First-principles data

formula, functional, result
PbZrO3(001) [Pbam] on a GaSb(100) [F-43m] substrate, r²SCAN+rVV10 with HSE06 band edges, valence-band offset (PbZrO3 minus GaSb) -2.52 eV; conduction-band offset (PbZrO3 minus GaSb) 0.395 eV
Pm-3m BaZrO3(110) on Ia-3d Y3Al5O12(110), r²SCAN+rVV10, d_min (film–substrate) 1.75 angstrom